Computed values

| Formula | Symmetry | Theory | Remark | Result |
|---|---|---|---|---|
| YLiS2 | P2/m | r²SCAN | - | avg. NN distance at the Li site (4 neighbors) 2.519 Å |
| TiSnSeTe3 | P3m1 | MS1 | doubtful: it includes the strain energy of another functional's geometry | heat of formation -0.3 eV/atom |
| La2Co2AlSi | P4mm | HISS | - | mean density of states in a window of roughly ±0.2 eV centred on E_F 0.345 states/eV per atom |
| BaAg2As2 | I4/mmm | HSE06 | - | heat of formation -0.6 eV/atom |
| FrTlIBr | P2/m | optB86b-vdW | - | mean atomic volume 47 Å3/atom |
| W8Al3Ga | Immm | PET-MAD-S 1.6 (machine-learned potential) | - | bulk modulus 203 GPa |
| Zr2NiS4 | Cm | r²SCAN | - | heat of formation -1.6 eV/atom |
| HfNb2Mo3 | P4/mmm | PBEsol | - | mean atomic volume 17 Å3/atom |
| RbKMgO2 | I4mm | RPA@r2SCAN | - | heat of formation -1.6 eV/atom |
| Cu2SnTe3 | Imm2 | LAK | - | mean density of states in a window of roughly ±0.2 eV centred on E_F 0.069 states/eV per atom |
| TaVIr2O8 | Immm | LDA | doubtful: it includes the strain energy of another functional's geometry | heat of formation -2.1 eV/atom |
| InGaAsP | R3m | HSE06 | - | calculated energy band gap 0.3 eV |
| SrZnAsI | R-3m | optB88-vdW | - | lowest optical-branch frequency at the BZ center (negative for an imaginary mode) 34.93 cm-1 |
| Hg4ZnSTe4 | Cm | MACE-MPA-0 (machine-learned potential) | - | VRH shear modulus G 14.66 GPa; VRH-averaged elastic modulus E 38.75 GPa; highest zone-center phonon frequency of the computed cell 237.1 cm-1; Hill-averaged Poisson ratio 0.322; longitudinal wave speed c_L in a polycrystal 2.818 km/s; isotropic aggregate V_S 1.444 km/s |
| Ba4BiTe2Br | I4/mmm | r2SCAN+D4+SOC | - | mean atomic volume 43 Å3/atom |
| TaNiCu | P-6m2 | SG4 | - | in-plane ρ_0 × λ (⊥ c) 8.749 10⁻¹⁶ Ω m²; bulk resistivity × MFP, c direction 6.436 10⁻¹⁶ Ω m² |